Relaxed structures from a DFT study of interstitial O near the interface of SiO2 on Si(110)

They can include metastable forms and reference structures, such as a clean host or a free molecule. Learned potentials proposed many of the starting structures, and made any amorphous part.

A periodic cell (H6O74Si152, charge -2), relaxed in r2SCAN:
232
Lattice="10.8886 0 0 0 11.5491 0 -0.1241 0.8352 31.0585" pbc="T T T"
Si 1.574 4.098 0.538
Si 8.023 6.148 0.538
Si 1.54 0.365 0.603
Si 8.004 2.225 0.589
Si 2.998 2.218 0.725
Si 2.898 6.076 0.651
Si 1.466 7.93 0.693
Si 2.751 9.905 0.682
Si 6.729 0.253 0.8
Si 6.737 4.193 0.794
Si 6.723 8.073 0.84
Si 8.132 9.942 0.785
Si 9.555 2.239 2.423
Si 0.086 4.149 2.44
Si 9.56 6.073 2.403
Si 0.065 0.335 2.493
Si 0.045 7.982 2.577
Si 9.599 9.936 2.608
Si 5.415 0.276 2.726
Si 5.462 4.158 2.739
Si 4.099 6.062 2.682
Si 4.04 9.918 2.664
Si 4.12 2.233 2.76
Si 5.417 8.014 2.76
Si 8.225 2.221 4.432
Si 8.232 6.065 4.422
Si 1.341 0.309 4.5
Si 1.332 4.15 4.475
Si 1.348 7.987 4.542
Si 8.223 9.921 4.537
Si 6.86 0.292 4.557
Si 2.692 2.232 4.589
Si 6.874 4.148 4.573
Si 2.701 6.064 4.554
Si 6.865 7.991 4.581
Si 2.687 9.924 4.561
Si 0.003 0.293 6.443
Si 9.531 2.213 6.406
Si -0.004 4.142 6.418
Si 9.53 6.068 6.404
Si 5.462 0.293 6.46
Si 4.093 2.22 6.476
Si 5.471 4.14 6.469
Si 4.095 6.059 6.457
Si 0.004 7.986 6.471
Si 5.464 7.986 6.479
Si 4.092 9.915 6.458
Si 9.54 9.913 6.479
Si 8.164 2.209 8.341
Si 1.362 4.135 8.35
Si 8.162 6.062 8.339
Si 1.37 0.283 8.369
Si 6.8 0.284 8.392
Si 2.73 2.211 8.391
Si 6.804 4.134 8.396
Si 2.735 6.056 8.383
Si 1.372 7.98 8.391
Si 6.797 7.983 8.415
Si 2.736 9.907 8.394
Si 8.161 9.907 8.392
Si 5.437 0.276 10.314
Si 4.073 2.202 10.32
Si 9.522 2.2 10.268
Si -0.008 4.132 10.272
Si 5.439 4.128 10.317
Si 4.077 6.054 10.319
Si 9.519 6.058 10.266
Si 0.004 7.977 10.316
Si 5.441 7.979 10.348
Si 4.076 9.9 10.337
Si 9.525 9.897 10.31
Si -0.003 11.823 10.292
Si 2.689 2.194 12.226
Si 8.156 2.192 12.194
Si 1.34 4.13 12.205
Si 6.798 4.125 12.232
Si 2.71 6.052 12.238
Si 8.16 6.054 12.195
Si 8.17 9.891 12.24
Si 1.338 11.809 12.231
Si 6.799 11.808 12.229
Si 1.345 7.975 12.263
Si 6.792 7.98 12.283
Si 2.712 9.895 12.269
Si 4.07 2.172 14.122
Si 9.531 2.182 14.099
Si -0.019 4.118 14.126
Si 5.411 4.105 14.142
Si 9.507 6.057 14.117
Si 5.42 11.809 14.139
Si 4.079 6.062 14.157
Si -0.009 7.972 14.203
Si 5.421 7.984 14.224
Si 4.037 9.892 14.23
Si 9.494 9.877 14.188
Si -0.018 11.799 14.16
Si 8.204 2.179 16.02
Si 1.46 4.097 15.96
Si 6.787 4.079 16.036
Si 8.064 6.045 15.968
Si 6.778 11.836 16.049
Si 2.76 2.145 16.059
Si 2.712 6.062 16.065
Si 8.065 9.88 16.076
Si 1.319 11.825 16.102
Si 1.293 7.963 16.186
Si 6.68 7.965 16.227
Si 2.689 9.885 16.204
Si 0.146 4.17 17.844
Si 9.483 5.922 17.79
Si 9.613 2.308 17.93
Si 4.112 2.155 17.995
Si 5.439 4.083 17.977
Si 4.015 5.946 18.022
Si 10.662 7.937 18.034
Si 9.391 9.937 17.995
Si -0.071 11.794 18.03
Si 5.481 11.791 18.013
Si 4.023 9.957 18.207
Si 5.286 7.896 18.255
O 8.58 2.754 19.13
O 8.541 5.491 19.07
H 3.207 2.181 19.183
O 6.34 4.087 19.35
O 0.945 4.303 19.283
O 6.507 11.774 19.29
O 3.108 5.779 19.377
O 8.527 10.082 19.389
O 0.862 11.571 19.355
O 6.107 7.616 19.648
O 3.14 10.306 19.555
Si 7.919 4.13 19.708
Si 1.862 5.236 20.255
Si 0.277 7.883 20.333
Si 7.408 10.852 20.288
Si 1.758 10.649 20.356
O 1.076 9.234 20.711
O 1.046 6.523 20.78
H 9.845 7.915 20.974
O 6.505 9.748 21.014
O 8.2 4.153 21.247
Si 6.13 8.164 21.206
O 8.072 11.854 21.358
O 2.337 4.347 21.496
O 1.898 11.485 21.697
O 4.604 8.158 21.79
O 7.072 7.317 22.16
O 4.803 3.958 22.336
O 3.026 2.007 22.601
O 6.543 2.078 22.621
Si 3.237 3.611 22.611
Si 8.614 4.677 22.72
O 9.127 6.185 22.726
Si 7.592 0.873 22.812
Si 1.919 0.884 23.017
O 9.839 3.727 23.168
O 0.538 1.68 23.298
Si 5.993 3.424 23.32
Si 4.319 8.344 23.386
O 8.203 9.098 23.357
Si 8.279 7.427 23.471
O 7.244 4.401 23.554
O 6.772 11.3 23.591
O 8.872 1.325 23.665
O 2.996 9.193 23.657
Si 10.104 2.336 23.934
O 4.104 6.867 24.046
O 2.867 4.09 24.121
O 5.599 9.075 24.058
Si 7.028 9.819 24.177
O 2.259 11.555 24.305
O 9.716 7.63 24.653
H 10.473 8.369 24.722
O 5.268 3.182 24.766
O 7.597 6.85 24.842
O 0.576 9.449 24.833
Si 2.04 9.968 24.767
Si 3.89 3.803 25.361
O 10.184 2.648 25.527
Si 3.697 6.694 25.603
O 7.46 10.025 25.727
O 2.099 6.906 25.804
O 9.043 5.02 25.864
Si 8.958 6.712 25.916
O 4.131 5.212 26.114
O 2.835 9.91 26.227
H 6.666 0.812 26.443
O 3.226 2.725 26.358
O 4.474 7.839 26.435
Si 9.556 3.7 26.599
O 10.428 6.794 26.799
Si 6.71 10.947 26.819
Si 4.058 9.288 27.041
O 5.226 10.391 27.024
Si 1.069 6.998 27.051
O 8.073 7.186 27.283
O 8.313 2.983 27.399
O 1.416 1.259 27.638
Si 2.692 2.233 27.78
O 10.659 3.95 27.784
O 1.276 8.367 27.892
O 1.599 5.866 28.101
O 7.493 10.813 28.244
O 9.868 12.037 28.367
O 9.769 9.426 28.461
O 3.869 1.47 28.602
O 3.882 8.946 28.638
O 2.208 3.466 28.709
Si 7.573 3.482 28.734
Si 0.975 4.519 28.676
O 7.447 5.071 28.731
Si 7.486 6.682 28.657
O 6.064 2.89 28.841
Si 8.961 10.772 28.848
Si 0.532 12.14 28.802
O 5.96 7.21 28.892
Si 0.416 9.203 28.921
O 1.115 10.66 29.095
Si 4.933 2.078 29.648
Si 4.797 8.053 29.613
O 8.356 7.11 30.011
O 8.408 3.016 30.076
O 0.625 1.389 30.223
O 0.53 4.771 30.234
O 0.404 8.555 30.417
O 5.654 0.909 30.51
O 3.831 7.041 30.456
O 8.899 10.835 30.472
H 3.583 10.745 30.612
O 4.131 3.017 30.709
O 5.526 9.063 30.663
H 5.624 5.055 30.75

A periodic cell (H6O74Si152), relaxed in r2SCAN:
232
Lattice="10.8886 0 0 0 11.5491 0 -0.1241 0.8352 31.0585" pbc="T T T"
Si 1.528 0.276 0.595
Si 1.513 4.035 0.589
Si 7.955 6.073 0.626
Si 1.415 7.859 0.646
Si 7.949 2.135 0.673
Si 2.827 6 0.718
Si 2.727 9.818 0.696
Si 2.939 2.157 0.755
Si 6.686 4.11 0.849
Si 6.669 8.021 0.808
Si 8.071 9.915 0.797
Si 6.636 0.189 0.866
Si 9.514 6.016 2.443
Si 0.022 0.266 2.476
Si 9.509 2.166 2.47
Si 0.021 4.085 2.469
Si -0.011 7.932 2.539
Si 9.539 9.879 2.615
Si 4.065 6.022 2.712
Si 5.385 7.975 2.75
Si 3.989 9.857 2.689
Si 5.34 0.226 2.779
Si 4.057 2.186 2.789
Si 5.402 4.102 2.778
Si 1.293 0.26 4.497
Si 8.178 2.171 4.468
Si 1.287 4.11 4.494
Si 8.185 6.022 4.452
Si 1.294 7.944 4.523
Si 6.813 0.246 4.587
Si 2.634 2.186 4.614
Si 6.832 4.102 4.597
Si 2.653 6.027 4.571
Si 6.825 7.951 4.582
Si 2.633 9.875 4.576
Si 8.18 9.879 4.553
Si 10.852 0.259 6.449
Si 9.495 2.18 6.429
Si 10.844 4.112 6.436
Si 9.491 6.037 6.425
Si 5.418 0.259 6.484
Si 4.053 2.188 6.491
Si 5.428 4.108 6.489
Si 4.056 6.03 6.468
Si 5.423 7.956 6.481
Si 10.851 7.953 6.466
Si 4.05 9.881 6.468
Si 9.503 9.882 6.488
Si 1.339 0.263 8.373
Si 6.767 0.263 8.407
Si 2.695 2.191 8.406
Si 8.129 2.188 8.359
Si 1.331 4.115 8.362
Si 6.771 4.114 8.411
Si 2.7 6.037 8.392
Si 8.126 6.042 8.355
Si 1.339 7.96 8.386
Si 6.765 7.964 8.413
Si 2.7 9.886 8.402
Si 8.128 9.887 8.398
Si 4.048 2.195 10.33
Si 9.497 2.192 10.279
Si -0.036 4.123 10.284
Si 5.41 4.12 10.331
Si 4.052 6.045 10.32
Si 9.494 6.049 10.275
Si -0.023 7.968 10.315
Si 5.412 7.971 10.343
Si 4.049 9.892 10.339
Si 9.502 9.89 10.309
Si -0.029 11.816 10.299
Si 5.408 11.817 10.326
Si 2.672 2.199 12.238
Si 8.132 2.196 12.201
Si 1.322 4.133 12.213
Si 6.778 4.127 12.243
Si 2.69 6.053 12.236
Si 8.137 6.055 12.203
Si 8.149 9.896 12.233
Si 1.321 11.816 12.237
Si 6.78 11.812 12.234
Si 1.328 7.977 12.259
Si 6.776 7.984 12.269
Si 2.689 9.901 12.27
Si 4.059 2.188 14.134
Si 9.51 2.199 14.103
Si -0.037 4.129 14.135
Si 4.072 6.072 14.145
Si 9.492 6.067 14.12
Si 5.411 11.828 14.149
Si 5.403 4.118 14.16
Si -0.027 7.983 14.196
Si 5.404 8 14.201
Si 4.027 9.912 14.223
Si 9.49 9.896 14.168
Si -0.034 11.822 14.166
Si 8.202 2.211 16.036
Si 1.444 4.114 15.971
Si 2.701 6.072 16.041
Si 8.068 6.066 15.985
Si 2.757 2.173 16.077
Si 6.78 4.107 16.065
Si 8.071 9.913 16.051
Si 1.301 11.861 16.114
Si 6.778 11.864 16.058
Si 1.295 7.98 16.165
Si 6.691 7.999 16.18
Si 2.656 9.919 16.176
Si 9.498 5.96 17.807
Si 9.617 2.348 17.944
Si 0.165 4.207 17.878
Si 4.112 2.2 18.019
Si 5.447 4.129 18.019
Si 4.011 5.993 17.982
Si 10.688 7.975 18.023
Si 9.407 9.96 17.956
Si 5.46 11.823 18.006
Si 5.246 7.966 18.128
Si 10.814 11.834 18.054
Si 3.975 10.012 18.16
O 8.57 2.792 19.145
O 8.558 5.551 19.106
H 3.211 2.203 19.212
O 0.985 4.355 19.32
O 8.497 10.05 19.335
O 6.455 11.757 19.32
O 6.351 4.158 19.408
O 3.104 5.924 19.355
O 0.835 11.631 19.413
O 3.116 10.331 19.547
O 6.062 7.722 19.556
Si 7.939 4.178 19.71
Si 1.897 5.334 20.244
Si 7.433 10.858 20.239
Si 0.287 7.945 20.318
Si 1.756 10.698 20.369
O 1.044 6.586 20.811
O 1.06 9.298 20.774
H 9.851 7.96 20.965
Si 6.021 8.249 21.075
O 6.603 9.76 21.09
O 8.305 4.196 21.257
O 8.165 11.859 21.276
O 2.466 4.506 21.502
O 4.52 8.298 21.702
O 1.951 11.521 21.737
O 6.845 7.252 22.06
O 4.951 4.013 22.348
O 3.134 2.121 22.477
O 6.618 2.02 22.614
Si 3.362 3.722 22.571
Si 7.76 0.889 22.731
Si 8.717 4.651 22.729
O 9.05 6.234 22.862
Si 2.09 0.995 22.982
O 10.025 3.844 23.207
Si 6.092 3.37 23.317
Si 7.907 7.3 23.286
Si 4.353 8.42 23.311
O 0.736 1.757 23.447
O 9.055 1.432 23.495
O 8.271 8.871 23.507
O 7.374 4.317 23.588
O 7.113 11.276 23.608
O 3.008 9.209 23.681
Si 10.246 2.414 23.94
O 5.649 9.189 23.917
O 4.269 6.935 23.972
O 3.006 4.137 24.111
Si 7.119 9.802 24.203
O 2.637 11.721 24.272
O 5.362 3.118 24.757
O 7.419 6.846 24.792
O 0.713 10.07 24.768
Si 2.321 10.203 24.767
H 0.256 9.241 24.931
Si 4.019 3.816 25.349
O 10.153 2.679 25.543
Si 3.998 6.742 25.558
O 9.883 7.223 25.555
O 7.402 9.943 25.789
O 2.433 7.018 25.867
O 8.717 4.867 26.042
O 4.395 5.247 26.035
O -0.021 6.25 26.029
Si 8.453 6.453 25.982
O 2.944 9.887 26.235
H 6.596 0.775 26.282
O 4.788 7.929 26.323
O 3.301 2.816 26.382
Si 9.462 3.58 26.696
Si 6.7 10.976 26.839
Si 1.221 6.891 26.899
Si 4.17 9.242 27.068
O 5.247 10.409 27.215
O 7.978 7.038 27.402
O 1.454 1.23 27.533
O 8.3 2.77 27.497
O 0.846 8.278 27.58
Si 2.702 2.233 27.754
O 10.562 3.985 27.819
O 1.55 5.823 28.041
O 7.507 11.001 28.235
O 9.929 12.023 28.325
O 9.636 9.437 28.533
O 3.832 1.438 28.596
O 3.798 8.698 28.558
O 2.145 3.439 28.673
Si 0.925 4.489 28.695
Si 0.608 12.061 28.71
Si 7.551 3.306 28.827
O 7.462 4.904 28.754
Si 7.382 6.499 28.801
Si 0.31 9.138 28.824
O 6.029 2.777 28.888
O 5.843 6.978 28.92
O 1.133 10.535 28.867
Si 8.948 10.859 28.891
Si 4.711 7.887 29.634
Si 4.866 2.01 29.699
O 0.737 1.259 30.143
O 8.279 6.995 30.07
O 8.383 2.874 30.16
O 0.511 4.781 30.232
O 0.482 8.444 30.273
O 3.727 6.927 30.48
O 8.866 10.951 30.499
O 5.55 0.838 30.574
O 5.49 8.939 30.589
H 3.544 10.651 30.609
O 4.049 2.987 30.703
H 5.603 4.975 30.776

A periodic cell (H6O74Si152), relaxed in r2SCAN:
232
Lattice="10.8886 0 0 0 11.5491 0 -0.1241 0.8352 31.0585" pbc="T T T"
Si 1.512 4.106 0.538
Si 1.51 0.329 0.631
Si 7.939 2.167 0.633
Si 7.987 6.097 0.63
Si 1.438 7.909 0.639
Si 2.867 6.056 0.67
Si 2.73 9.878 0.696
Si 6.64 0.219 0.822
Si 2.899 2.222 0.798
Si 6.693 4.149 0.84
Si 8.102 9.94 0.842
Si 6.719 8.047 0.874
Si 9.512 2.208 2.438
Si 0.034 4.127 2.441
Si 0.019 0.304 2.505
Si 9.53 6.051 2.45
Si 0.001 7.971 2.532
Si 4.078 6.047 2.688
Si 4.002 9.886 2.685
Si 9.547 9.919 2.664
Si 5.36 0.248 2.756
Si 4.072 2.213 2.798
Si 5.415 4.13 2.773
Si 5.395 7.999 2.778
Si 8.189 2.2 4.449
Si 1.307 0.287 4.51
Si 1.299 4.131 4.473
Si 2.663 6.049 4.549
Si 8.195 6.049 4.456
Si 1.306 7.969 4.515
Si 6.822 0.274 4.577
Si 2.65 2.211 4.622
Si 6.844 4.128 4.593
Si 6.832 7.973 4.607
Si 2.646 9.9 4.573
Si 8.183 9.903 4.583
Si 9.506 2.197 6.414
Si 10.857 4.127 6.421
Si 9.505 6.052 6.423
Si -0.026 0.277 6.454
Si 5.428 0.278 6.476
Si 4.065 2.206 6.496
Si 5.439 4.126 6.484
Si 4.062 6.044 6.455
Si -0.025 7.969 6.461
Si 5.428 7.97 6.494
Si 4.061 9.899 6.466
Si 9.516 9.898 6.502
Si 8.14 2.197 8.346
Si 1.35 0.273 8.375
Si 6.778 0.272 8.398
Si 2.705 2.201 8.407
Si 1.34 4.123 8.351
Si 6.783 4.123 8.405
Si 2.709 6.044 8.379
Si 8.138 6.051 8.354
Si 1.351 7.968 8.379
Si 6.775 7.971 8.42
Si 2.71 9.895 8.399
Si 8.137 9.895 8.405
Si 4.059 2.196 10.327
Si 9.507 2.192 10.266
Si -0.026 4.123 10.273
Si 5.421 4.12 10.323
Si 4.062 6.045 10.307
Si 9.505 6.05 10.273
Si -0.012 7.968 10.307
Si 5.422 7.97 10.347
Si 4.06 9.892 10.335
Si 9.514 9.89 10.309
Si -0.019 11.816 10.297
Si 5.418 11.818 10.318
Si 2.681 2.192 12.231
Si 8.142 2.187 12.188
Si 1.331 4.125 12.201
Si 6.791 4.119 12.233
Si 2.7 6.045 12.222
Si 8.148 6.048 12.201
Si 1.337 7.969 12.249
Si 8.159 9.889 12.229
Si 1.332 11.809 12.232
Si 6.79 11.803 12.225
Si 6.787 7.976 12.271
Si 2.7 9.892 12.265
Si 4.071 2.174 14.123
Si 9.52 2.181 14.088
Si -0.029 4.113 14.121
Si 5.413 4.103 14.146
Si 9.499 6.05 14.121
Si 4.085 6.058 14.126
Si 5.419 11.811 14.139
Si -0.021 7.965 14.183
Si 5.418 7.984 14.205
Si 4.038 9.893 14.217
Si 9.501 9.881 14.161
Si -0.022 11.806 14.161
Si 8.207 2.187 16.017
Si 1.454 4.09 15.952
Si 2.711 6.049 16.015
Si 8.071 6.039 15.988
Si 8.08 9.894 16.04
Si 6.782 11.841 16.049
Si 2.772 2.153 16.064
Si 6.781 4.082 16.055
Si 1.302 7.952 16.147
Si 1.326 11.838 16.101
Si 6.706 7.978 16.187
Si 2.668 9.885 16.169
Si 9.498 5.921 17.809
Si 9.63 2.311 17.917
Si 0.17 4.175 17.854
Si 9.434 9.945 17.93
Si 4.118 2.166 18.01
Si 5.446 4.098 18.009
Si 4.017 5.971 17.954
Si 10.685 7.942 17.994
Si -0.042 11.81 18.038
Si 5.452 11.778 17.989
Si 5.272 7.922 18.144
Si 3.982 9.96 18.158
O 8.568 2.742 19.108
O 8.591 5.497 19.131
H 3.212 2.171 19.198
O 0.997 4.315 19.292
O 3.075 5.944 19.304
O 8.547 10.063 19.319
O 6.429 11.675 19.312
O 6.359 4.128 19.392
O 0.858 11.604 19.405
O 3.125 10.274 19.547
O 6.064 7.627 19.578
Si 7.946 4.12 19.701
Si 1.89 5.324 20.202
Si 7.447 10.817 20.223
Si 0.263 7.91 20.286
Si 1.76 10.646 20.358
O 1.046 9.253 20.746
O 1.01 6.548 20.778
H 9.82 7.934 20.916
Si 6.122 8.146 21.101
O 6.694 9.659 21.064
O 8.115 11.877 21.246
O 8.286 4.075 21.255
O 2.499 4.521 21.451
O 1.949 11.431 21.75
O 4.664 8.223 21.816
O 6.986 7.139 22.052
O 3.061 2.099 22.334
O 4.948 3.958 22.343
Si 3.35 3.68 22.506
Si 7.704 0.81 22.736
O 6.618 1.996 22.742
Si 8.733 4.553 22.71
O 9.206 6.106 22.768
Si 2.088 0.962 22.941
O 9.97 3.667 23.225
Si 8.125 7.227 23.223
O 8.451 8.82 23.312
Si 6.086 3.385 23.359
Si 4.515 8.327 23.427
O 6.977 11.115 23.434
O 9.031 1.223 23.536
O 0.704 1.628 23.464
O 7.372 4.346 23.588
O 3.307 9.307 23.805
Si 10.196 2.245 23.965
O 2.939 4.031 24.043
O 4.149 6.854 24.014
O 5.908 8.877 24.082
Si 7.307 9.702 24.081
O 2.742 11.796 24.243
O 0.951 9.859 24.71
O 5.343 3.215 24.801
O 7.846 6.856 24.797
Si 2.507 10.29 24.803
Si 3.904 3.76 25.326
H 0.292 10.2 25.317
Si 3.614 6.653 25.535
O 10.088 2.505 25.57
O 2.013 6.886 25.638
O 8.025 9.975 25.558
O 10.284 7.124 25.895
O 7.675 11.356 25.944
Si 8.805 6.468 26.049
O 9.026 4.864 26.095
O 4.034 5.188 26.083
O 3.258 2.653 26.294
O 3.077 10.137 26.321
O 4.354 7.788 26.397
Si 9.437 3.433 26.729
Si 0.801 7.06 26.687
O 5.596 10.023 26.92
Si 4.201 9.243 27.067
H 5.943 0.986 27.24
Si 6.599 11.236 27.196
O 8.111 2.79 27.424
O 8.127 7.047 27.398
O 1.347 1.331 27.589
O 1.004 8.387 27.588
Si 2.63 2.305 27.729
O 0.845 5.848 27.743
O 10.468 3.621 27.968
O 9.84 12.049 28.408
O 2.163 3.677 28.457
O 9.675 9.453 28.509
O 3.719 1.531 28.649
Si 0.775 4.5 28.602
O 3.928 8.939 28.634
O 7.413 10.913 28.559
O 7.437 4.972 28.723
Si 7.455 3.375 28.789
Si 7.444 6.572 28.776
Si 0.364 9.198 28.817
Si 0.528 12.15 28.774
O 5.912 2.919 28.894
O 5.928 7.139 28.882
O 1.104 10.64 28.913
Si 8.948 10.819 28.997
Si 4.787 8.002 29.647
Si 4.788 2.111 29.715
O 8.309 2.904 30.097
O 8.322 7.019 30.08
O 0.687 1.361 30.194
O 0.54 4.842 30.168
O 0.522 8.489 30.259
O 3.762 7.011 30.42
O 5.515 0.931 30.549
H 3.546 10.725 30.611
O 9.012 10.854 30.612
O 3.987 3.081 30.726
O 5.531 8.999 30.673
H 5.607 5.044 30.77

A periodic cell (H6O74Si152), relaxed in r2SCAN:
232
Lattice="10.8886 0 0 0 11.5491 0 -0.1241 0.8352 31.0585" pbc="T T T"
Si 1.528 0.29 0.62
Si 7.929 2.133 0.617
Si 1.516 4.059 0.563
Si 7.938 6.045 0.655
Si 1.568 7.84 0.697
Si 2.769 9.855 0.719
Si 8.026 9.928 0.715
Si 6.602 0.207 0.85
Si 2.917 2.181 0.779
Si 2.922 5.956 0.762
Si 6.676 8.012 0.828
Si 6.67 4.095 0.869
Si 9.507 2.168 2.424
Si 0.021 4.087 2.442
Si 9.522 6.018 2.441
Si 0.023 0.271 2.479
Si 0.008 7.932 2.492
Si 9.547 9.881 2.52
Si 4.02 9.864 2.709
Si 5.351 0.238 2.789
Si 4.051 2.183 2.804
Si 5.427 4.069 2.815
Si 4.122 5.994 2.752
Si 5.405 7.971 2.773
Si 1.294 0.254 4.5
Si 8.207 2.165 4.453
Si 1.288 4.107 4.475
Si 8.203 6.022 4.455
Si 1.298 7.944 4.498
Si 8.205 9.875 4.498
Si 6.839 0.245 4.578
Si 2.629 2.182 4.622
Si 6.867 4.089 4.614
Si 2.658 6.023 4.565
Si 6.848 7.952 4.592
Si 2.64 9.873 4.575
Si 9.515 2.173 6.42
Si 10.856 4.109 6.427
Si 9.505 6.034 6.425
Si -0.023 7.95 6.45
Si -0.024 0.25 6.451
Si 5.434 0.254 6.473
Si 4.065 2.182 6.487
Si 5.44 4.103 6.488
Si 4.065 6.027 6.462
Si 5.435 7.954 6.482
Si 4.061 9.878 6.465
Si 9.513 9.876 6.454
Si 8.14 2.183 8.348
Si 1.353 0.256 8.373
Si 6.779 0.257 8.397
Si 2.709 2.185 8.402
Si 1.346 4.11 8.351
Si 6.781 4.108 8.409
Si 2.713 6.033 8.386
Si 8.135 6.038 8.352
Si 1.352 7.956 8.374
Si 6.774 7.96 8.415
Si 2.714 9.881 8.401
Si 8.138 9.881 8.374
Si 4.059 2.188 10.326
Si 9.507 2.186 10.27
Si -0.025 4.117 10.272
Si 5.421 4.113 10.329
Si 4.064 6.04 10.315
Si 9.504 6.044 10.269
Si -0.013 7.963 10.302
Si 5.423 7.966 10.348
Si 4.061 9.886 10.338
Si 9.512 9.883 10.29
Si -0.019 11.809 10.294
Si 5.42 11.811 10.319
Si 2.679 2.192 12.231
Si 8.144 2.188 12.197
Si 1.33 4.126 12.202
Si 6.79 4.12 12.24
Si 2.699 6.048 12.228
Si 8.147 6.049 12.197
Si 1.336 7.971 12.247
Si 8.161 9.889 12.22
Si 1.329 11.809 12.234
Si 6.791 11.805 12.226
Si 6.787 7.978 12.275
Si 2.698 9.894 12.267
Si 4.068 2.181 14.124
Si 9.517 2.191 14.104
Si -0.028 4.122 14.123
Si 4.084 6.067 14.134
Si 9.5 6.06 14.114
Si 5.417 11.82 14.138
Si 5.41 4.111 14.153
Si -0.02 7.975 14.184
Si 5.417 7.994 14.213
Si 4.036 9.903 14.22
Si 9.498 9.889 14.159
Si -0.024 11.815 14.166
Si 8.2 2.203 16.035
Si 1.456 4.109 15.954
Si 2.716 6.067 16.029
Si 8.067 6.057 15.975
Si 8.076 9.908 16.041
Si 6.777 11.855 16.049
Si 2.768 2.168 16.067
Si 6.778 4.1 16.063
Si 1.319 11.853 16.111
Si 1.304 7.971 16.15
Si 6.701 7.992 16.203
Si 2.669 9.904 16.175
Si 0.163 4.199 17.848
Si 9.498 5.953 17.789
Si 9.621 2.341 17.939
Si 9.419 9.967 17.939
Si 4.115 2.19 18.014
Si 5.45 4.121 18.025
Si 4.019 5.992 17.976
Si 10.682 7.97 17.993
Si -0.057 11.833 18.048
Si 5.451 11.805 17.992
Si 5.272 7.947 18.177
Si 3.982 9.985 18.167
O 8.569 5.549 19.098
H 3.208 2.189 19.201
O 8.594 2.794 19.154
O 0.983 4.342 19.288
O 3.071 5.958 19.321
O 8.519 10.071 19.323
O 6.439 11.729 19.309
O 6.365 4.149 19.406
O 0.847 11.624 19.412
O 3.118 10.303 19.549
O 6.042 7.678 19.63
Si 7.954 4.179 19.713
Si 1.874 5.342 20.207
Si 7.441 10.86 20.227
Si 0.256 7.935 20.286
Si 1.754 10.67 20.363
O 0.996 6.57 20.783
O 1.043 9.274 20.752
H 9.814 7.964 20.923
Si 6.068 8.233 21.144
O 6.655 9.738 21.088
O 8.139 11.909 21.241
O 8.31 4.215 21.263
O 2.463 4.527 21.458
O 4.586 8.317 21.813
O 1.942 11.458 21.752
O 6.925 7.267 22.143
O 3.095 2.11 22.329
O 4.93 4.021 22.328
Si 3.342 3.699 22.5
Si 7.713 0.887 22.712
O 6.644 2.09 22.663
Si 8.723 4.668 22.737
O 9.152 6.237 22.843
Si 2.087 0.999 22.935
O 9.958 3.77 23.245
Si 6.082 3.446 23.327
Si 8.049 7.335 23.328
O 0.711 1.72 23.405
Si 4.391 8.397 23.422
O 9.027 1.315 23.528
O 8.343 8.933 23.517
O 6.959 11.237 23.454
O 7.348 4.425 23.584
O 3.116 9.286 23.825
Si 10.21 2.325 23.944
O 2.926 4.033 24.041
O 4.113 6.894 23.987
O 5.738 9.034 24.083
Si 7.15 9.834 24.191
O 2.719 11.824 24.246
O 5.342 3.23 24.766
O 0.806 10.223 24.821
Si 2.416 10.343 24.839
O 7.77 6.884 24.877
H 0.33 9.428 25.065
Si 3.908 3.765 25.313
Si 3.59 6.661 25.508
O 10.133 2.548 25.556
O 1.976 6.855 25.597
O 7.468 10.2 25.731
O 10.261 7.147 25.906
H 5.853 12.171 26.043
O 9.045 4.882 26.086
O 4.035 5.204 26.054
Si 8.777 6.477 26.083
O 3.283 2.657 26.293
O 3.034 10.13 26.334
O 4.304 7.806 26.379
Si 9.459 3.451 26.72
Si 0.792 7.03 26.68
Si 6.5 11.052 26.732
Si 4.072 9.197 27.16
O 5.434 10.013 27.331
O 8.13 2.797 27.381
O 8.122 7.008 27.452
O 1.027 8.402 27.504
O 1.377 1.297 27.578
Si 2.646 2.281 27.718
O 0.861 5.85 27.76
O 10.475 3.636 27.972
O 9.043 9.675 27.988
O 7.34 11.618 27.995
O 9.857 12.183 28.331
O 2.172 3.653 28.45
O 3.716 1.477 28.634
Si 0.794 4.49 28.611
Si 7.435 3.319 28.749
O 7.338 4.911 28.685
O 3.713 8.732 28.679
Si 8.691 11.135 28.704
Si 0.52 12.134 28.745
O 5.913 2.806 28.837
Si 7.386 6.505 28.789
O 5.875 7.092 28.864
Si 0.49 9.071 28.865
O 0.992 10.595 28.884
O 9.746 8.911 29.021
Si 4.788 2.049 29.697
Si 4.716 7.901 29.659
O 8.284 2.876 30.075
O 8.255 6.881 30.112
O 0.695 1.301 30.187
O 0.569 4.832 30.176
O 0.886 8.331 30.23
O 8.613 10.986 30.3
O 3.802 6.865 30.504
O 5.488 0.887 30.574
O 5.468 8.946 30.639
H 3.565 10.695 30.618
O 3.996 3.046 30.697
H 5.591 4.992 30.796
